Simulation summary

crystal & functional & remark & thermochemical threshold E$_{th}$(0 K) [eV] \\
\hline
reaction MoF$_4$Cl(g) + e⁻ → MoF$_3$Cl⁺(g) + F⁻(g) + e⁻ & B2GP-PLYP-D3(BJ)//ωB97X-D3(BJ) & not checked against measurements & 9.77 \\
the gas-phase dissociative electron attachment e⁻ + AlH(SMe) → AlH + SMe⁻ & ωB97M-V//ωB97X-D3(BJ) & not checked against measurements & 0.43 \\
gas-phase OH⁺ formation via e⁻ + WF$_2$(OH) → WF$_2$ + OH⁺ + 2e⁻ & ωB97M-V//ωB97X-D3(BJ) & not checked against measurements; a ground state's spin is unsure & 17.14 \\
reaction OsI$_2$(g) + e⁻ → OsI⁺(g) + I⁻(g) + e⁻ & r2SCAN-D4//ωB97X-D3(BJ) & not checked against measurements & 8.18 \\